First-principles data

We ran optB86b-vdW+U on Sn substituting for B in Mg3BN3 in P4/mmm (1 in 4) (remark: doubtful) and found that its net spin magnetic moment per cell is 0.161 μB and its largest on-site spin moment is 0.049 μB. We ran DFT (r2SCAN) on an O$_{\mathrm{N}}$ center in fluorite-type UN$_2$ (1 in 32) (remark: doubtful) and found that its net spin magnetic moment per cell is 0.999 μB. When a neutral V$_{\mathrm{Cu}}$ center (site 3 of 3) in orthorhombic CoNi$_3$Cu$_4$ in No. 35 (32-atom cell) is calculated with DFT (r2SCAN) (remark: doubtful), the net spin magnetic moment per cell is 14.14 μB. We ran TASK on a neutral Ni$_{\mathrm{In}}$ center in cubic LiZrNiIn in No. 216 (32-atom cell) and found that its net spin magnetic moment per cell is 3 μB and its largest on-site spin moment is 1.132 μB. When a Nb$_{\mathrm{In}}$ center in cubic InN (1 in 16) is calculated with SOGGA (remark: doubtful), the net spin magnetic moment per cell is 0.434 μB and the largest on-site spin moment is 0.046 μB. When a Cd$_{\mathrm{Mo}}$ center in scheelite-type BaMoO$_4$ in No. 88 (1 in 4) is calculated with DFT (PBEsol), the net spin magnetic moment per cell is 4 μB and the largest on-site spin moment is 0.754 μB. We ran HLE17 on a Re$_{\mathrm{Cd}}$ center in rock-salt CdSe (1 in 16) (remark: doubtful: the moment doesn't fit the electron count, so bands are partly filled on this k-mesh) and found that its net spin magnetic moment per cell is 2.442 μB and its largest on-site spin moment is 2.076 μB. When a neutral Br$_{\mathrm{i}}$ center in rhombohedral PbBrI in No. 166 (24-atom cell) is calculated with vdW-DF-C09, the net spin magnetic moment per cell is 0.993 μB and the largest on-site spin moment is 0.254 μB. When a neutral Sn-on-V antisite in V2FeNiSn2 in I-42d (24-atom cell) is calculated with DFT (PBEsol) (remark: doubtful: the moment doesn't fit the electron count, so bands are partly filled on this k-mesh), the net spin magnetic moment per cell is 0.589 μB and the largest on-site spin moment is 0.217 μB. When a Cl$_{\mathrm{Se}}$ center (site 1 of 3) in triclinic SeS in No. 1 (1 in 12) is calculated with DFT (LDA), the net spin magnetic moment per cell is 1 μB and the largest on-site spin moment is 0.545 μB. We ran DFT (PBEsol) on a Bi$_{\mathrm{Zr}}$ center in orthorhombic SrZrO$_3$ in No. 62 (1 in 8) (remark: doubtful) and found that its net spin magnetic moment per cell is 0.109 μB and its largest on-site spin moment is 0.017 μB. We ran r2SCAN+rVV10 on a Rh$_{\mathrm{Ag}}$ center in delafossite AgInO$_2$ (1 in 7) and found that its net spin magnetic moment per cell is 2.004 μB.